According to DFT-HSE06, Ag1 Cu1 S4 Ti1 Zn1 in #82 has a calculated Eg^dir of 2.022 eV and a hole conductivity effective mass (directional harmonic mean) of 1.447 mₑ.
According to DFT-HSE06, Al1 As2 In3 P2 in #38 (+0.5% [001] uniaxial strain) has a calculated Eg^dir of 1.270 eV, an E(ε) − E(0) of 0.129 meV/atom and a uniaxial stress (tension positive) of 0.323 GPa.
At the DFT-HSE06 level, yttrium zirconate in #12 shows a calculated Eg^dir of 6.027 eV.
According to MS0, Cd1 O6 Sn1 Te1 in #149 has a calculated Eg^dir of 2.316 eV.
At the TASK level, CdZn4Te5 in R3m shows a calculated Eg^dir of 2.207 eV.
According to HSE06+D3(BJ), cubic nitrogen dioxide in #204 has a calculated Eg^dir of 4.680 eV.
According to DFT-r2SCAN, Ba1 O4 Pb3 in #107 has a calculated Eg^dir of 2.606 eV.
At the B1WC level, Ca1 Ga1 O1 P1 in #156 shows a calculated Eg^dir of 3.240 eV.
At the DD-r2SCANH level, yttrium niobate in #13 shows a calculated Eg^dir of 6.148 eV. In the lab, YNbO4 (C2/c) shows an optical gap of 4.3 eV (luminescence excitation spectrum).
According to evGW0@r2SCAN, Si3 Sn1 in #115 (-1.5% [100] uniaxial strain) has a calculated Eg^dir of 0.885 eV.
According to DFT-HSE06, Be1 Br1 Cl2 Cs1 in #9 (+2.4% [100] uniaxial strain) has a calculated Eg^dir of 6.407 eV.
According to DFT-r2SCAN, Ag1 Cl4 Li3 in #121 has a calculated Eg^dir of 4.208 eV.
At the DFT-HSE06 level, Ag2Zn2AlGaTe6 in P1 (at 1.5 GPa) shows a calculated Eg^dir of 1.244 eV.
At the DD-r2SCANH level, Al2BP3 in Imm2 shows a calculated Eg^dir of 1.961 eV.
At the HSE12s level, Hg4SnPb3S4 in P3m1 shows a calculated Eg^dir of 0.390 eV.
According to DFT-HSE06, RaPtBr6 in R-3m has a calculated Eg^dir of 2.074 eV, a hole conductivity effective mass (directional harmonic mean) of 1.523 mₑ, a Hill-averaged shear modulus GH of 5.20 GPa, a Young's modulus (Voigt–Reuss–Hill average) of 13.25 GPa, a C11 of 8.06 GPa and a C12 of 4.68 GPa.